First-principles data

At the LAK on r²SCAN geometries level, a Zn atom (bonded to 5 O at 1.90 to 2.27 Å) in amorphous InGaZnO4 of low density (5.53 g/cm³) (defect-free, quenched sample 4) (remark: such values missed their lab check; a learned potential made the glass) shows a QCC C_Q for Zn-67 of -21.8 MHz.